Simulation summary

Formula  Space group  Method  Remark  Relative energy E_rel (reference: P4/mmm structure) [meV/atom]
Sr2ZrTiO6  P4mm  DFT-PBEsol  -  -5.00
NbRu  Cmmm, No. 65  PET-OMat-S (machine-learned potential)  -  109.4
SrCaZr2O6  Cmmm, No. 65  DFT (LDA)  doubtful: it includes the strain energy of another functional's geometry  -76.39
NiCu  Cmmm, No. 65  revPBE  doubtful: it includes the strain energy of another functional's geometry  -5.09